Simulation summary

formula	system	functional	remark	vertical CTL from q = 0 to q = +1 with respect to the Si0.5Ge0.5 VBM [eV]	ionic relaxation energy in charge state +1 after a vertical transition from charge state 0 [eV]	mass-weighted displacement ΔQ between charge states +1 and 0 [amu^½ Å]
interstitial hydrogen near the SiO2-on-Si0.5Ge0.5(001) interface, Si0.5Ge0.5 strained to Si	4.0 Å into Si0.5Ge0.5 from interface 2, Si coordination 2 (charge +1) and 1 (charge -1)	hybrid DFT (HSE06)	one site in one model; a metastable level; its depth differs with its charge; this method missed its lab check; includes rebonding	0.20	0.39	8.5